DFT results

Experimentally, KCl (Fm-3m) has a density of 1.98 g/cm³ (sylvine) and a cohesive energy of 154.6 kcal/mol. With r2SCAN+rVV10, we obtain for rock-salt KCl (Fm-3m) a theoretical density of 2.04 g/cm3, a decomposition energy ΔEd (compound minus competing phases) of -344 meV atom⁻¹ and a cohesive energy of 3.41 eV per atom.

With DFT-r2SCAN, we obtain for orthorhombic lanthanum nickel manganite (La2NiMnO6) (Pmma, orthorhombic) a volume per atom of 11.6 Å3/atom.